{"compound": "strontium carbide-II", "system": "-2% uniaxial strain along [001]", "method": "optB88-vdW", "electron band mass [m0]": 0.49}
{"compound": "PbCdS2", "space_group": "P3m1", "method": "PBE", "electron band mass [m0]": 0.42}
{"compound": "Sr2HfTiO6", "space_group": "P4/mmm", "method": "optB88-vdW", "remark": "doubtful", "electron band mass [m0]": 0.67}
{"compound": "MgTiO3 (magnesium titanate)", "system": "two-dimensional (2D) nanosheet", "method": "r²SCAN+rVV10", "electron band mass [m0]": 1.95}
{"compound": "BaSi6N8", "space_group": "Imm2", "system": "+1% biaxial strain in the (100) plane", "method": "PBE", "electron band mass [m0]": 0.98}
{"compound": "ordered Mg0.375Cd0.625Te", "space_group": "Amm2", "system": "Amm2 order with 54% unlike pairs", "method": "LDA", "electron band mass [m0]": 0.10}
{"compound": "cubic cesium iodide", "method": "MS2", "electron band mass [m0]": 0.31, "observed": "electron mass = 0.96 m_e (CsCl type, polaron mass)"}
{"compound": "Na2CO3", "space_group": "C2/m", "method": "PBE", "electron band mass [m0]": 0.61}
{"compound": "Mg2SnZrS2O4", "space_group": "I4/m", "method": "LDA", "electron band mass [m0]": 0.28}
{"compound": "ordered Hf0.75Zr0.25O2", "space_group": "I-42m", "system": "-2% uniaxial strain along [001]", "method": "PW91", "electron band mass [m0]": 0.78}
{"compound": "Pb3ZrTi2O9", "space_group": "P4mm", "method": "PBE", "electron band mass [m0]": 0.99}
{"compound": "NaLiIr2O4", "space_group": "P2/m", "method": "WC", "electron band mass [m0]": 1.18}
{"compound": "In2TeSe", "system": "sheet", "method": "LDA", "electron band mass [m0]": 0.16}
{"compound": "Rb2ScAgBr6", "space_group": "Fm-3m", "system": "+1.5% biaxial strain in the (111) plane", "method": "PBE", "electron band mass [m0]": 0.52}
{"compound": "HfZrS2Se2", "space_group": "P3m1", "system": "+2.4% biaxial strain in the (0001) plane", "method": "LDA+SOC", "electron band mass [m0]": 0.57}
{"compound": "Sc4In3N7", "space_group": "R3m", "method": "WC", "electron band mass [m0]": 0.48}
{"compound": "Rb3Ca2Cl7", "space_group": "I4/mmm", "system": "+2% biaxial strain in the (110) plane", "method": "PBEsol", "electron band mass [m0]": 0.44}
{"compound": "Bi2AlFeO6", "space_group": "Amm2", "method": "PBE", "remark": "doubtful", "electron band mass [m0]": 2.91}
{"compound": "AlN (aluminum nitride)", "space_group": "F-43m", "system": "+2% biaxial strain in the (111) plane, other dimensions held", "method": "WC", "electron band mass [m0]": 0.36}
{"compound": "K2Na3Ag3Se4", "space_group": "Cm", "method": "PBEsol", "electron band mass [m0]": 0.25}
{"compound": "Sn3Se5S", "system": "two-dimensional (2D) nanosheet, -1% biaxial strain in its plane", "method": "PBE", "electron band mass [m0]": 0.34}
{"compound": "Ge2SbBiTe5", "space_group": "P3m1", "method": "rSCAN", "electron band mass [m0]": 0.09}
{"compound": "Pb2ZrTiO6", "space_group": "Amm2", "system": "+2% uniaxial strain along [010]", "method": "PBE", "remark": "doubtful", "electron band mass [m0]": 1.11}
{"compound": "BaZnF2Cl2", "space_group": "R-3m", "method": "PBE", "electron band mass [m0]": 0.73}
{"compound": "Cs2SnBrClI4", "space_group": "I4mm", "method": "r²SCAN", "electron band mass [m0]": 0.34}
{"compound": "W3MoS4Se4", "space_group": "P3m1", "system": "-2.4% uniaxial strain along [1-100]", "method": "GFN1-xTB (tight binding)", "remark": "doubtful", "electron band mass [m0]": 0.92}
{"compound": "β-quartz silica", "system": "+1.5% uniaxial strain along [1-100]", "method": "PBE", "electron band mass [m0]": 0.52, "observed": "SiO2 (amorphous): electron mass = 0.5 m_e (film, tunnelling effective mass, thermally grown thin oxide, Fowler-Nordheim tunnelling)"}
{"compound": "Sb2S3", "system": "sheet", "method": "PBEsol", "electron band mass [m0]": 0.20}
{"compound": "YGa2AlN4", "space_group": "Pm", "method": "PBE", "electron band mass [m0]": 0.18}
{"compound": "Zr3Ge3N8", "space_group": "R3", "method": "PBE", "electron band mass [m0]": 0.35}
{"compound": "AlB4N3P2", "space_group": "Cm", "method": "rev-vdW-DF2", "electron band mass [m0]": 0.56}
{"compound": "HfGeO4", "space_group": "Cmmm", "method": "PW91", "electron band mass [m0]": 0.34}